Compound, Case, Theory, Remark, IP [eV]
arsenic(III) telluride, isolated sheet, PBEsol+D3, -, 4.5
AlGa5Se6, "isolated sheet, ε_biax = -0.75% in plane", HSE06@PBE, doubtful, 6.3
ordered InSe0.5S0.5, isolated sheet, WC, -, 6.2
ordered WSe1.5Te0.5, "isolated sheet, uniaxially strained in-plane by +2.25%, normal to a shortest lattice vector", PBE0@PBE, doubtful, 5.7
ordered In0.5Ga0.5S0.25Se0.75, "isolated sheet, ε_biax = +1.5% in plane", HSE06@PBE, doubtful, 6.3
SnSb2Te4, "sheet, +1.5% uniaxial strain in its plane, at right angles to a shortest lattice vector", DFT-LDA, -, 5.1
Zr3Se5S, "sheet, on the lattice of Sn3Se5S", DFT (PBE), -, 5.8
zinc(II) chloride, isolated sheet, DFT (PBE), -, 8.0
Ge2PBr, "isolated sheet, ε_biax = +1% in plane", HSE03, -, 5.7
Ga3TeS2, "isolated sheet, uniaxially strained in-plane by +1.5%, normal to a shortest lattice vector", HSE06@PBE, -, 6.0
ordered ZrS1.5Se0.5, isolated sheet, DFT-LDA, -, 6.9
ordered W0.5Mo0.5Se2, "isolated sheet, +2.4% uniaxial strain along the shortest lattice vector, other dimensions fixed", DFT (PBEsol), -, 5.3
vanadium(IV) sulfide, "isolated sheet, uniaxially strained in-plane by +3%, normal to a shortest lattice vector", MS2, -, 6.2
HfSnS4, isolated sheet, revTPSS, -, 6.6
ordered In0.75Ga0.25Te0.5Se0.5, "isolated sheet, uniaxially strained in-plane by +2%, normal to a shortest lattice vector", DFT-LDA, doubtful, 5.7
GeSb2S4, isolated sheet, hybrid DFT (HSE06), "doubtful: the step to a band edge, which was taken from another method's bands, may not hold here", 5.3
indium(II) selenide, isolated sheet, PBE0@PBE, -, 6.8
Bi3SbTe6, "isolated sheet, ε_biax = +1.2% in plane", DFT (PBEsol), -, 5.3
stannic sulfide, isolated sheet, HSEsol, -, 7.4
ordered W0.5Mo0.5S2, "isolated sheet, uniaxially strained by +1% along a shortest lattice vector", revPBE, -, 5.8
AsSbSTe2, "sheet, -1.5% biaxial strain in its plane", AM05, doubtful, 5.6
MgO, sheet, hybrid DFT (HSE06), -, 6.4
W2S3Se, sheet, DFT (PBEsol), doubtful, 5.8
ordered MgI1.25Br0.75, "isolated sheet, ε_biax = +4.5% in plane", DFT (PBEsol), -, 6.8